Computed values

Compound, Space group, Case, Method, Result
NbTi4N5, No. 12, +1.5% biaxial strain parallel to (100), PBE, D(E) averaged from about 0.2 eV below to about 0.2 eV above EF 0.448 states/eV per atom; energy difference ΔE with respect to the unstrained lattice 6.705 meV atom⁻¹; direction-averaged in-plane stress σip (positive for tension) 7.806 GPa
CdI2, -, "sheet, -1% biaxial strain in its plane", WC, me* 0.47 m_e